formula & space group & case & theory & remark & directional harmonic mean hole mass ⟨1/m$_{h}$*⟩⁻¹ [m₀] \\
\hline
Mg2SnSiO6 & Cc & - & DFT (PBEsol) & doubtful & 3.402 \\
BiSb$_{3}$Se$_{3}$Te$_{3}$ & Cm & 2D sheet, 1 layer & PBE+D3(BJ) & doubtful & 0.489 \\
Sn3GeO4 & I4mm & sheet, 1 layer & TPSS & doubtful & 6.071 \\
CsLi$_{2}$AuS$_{2}$ & C2/m & - & mBJ & - & 2.401 \\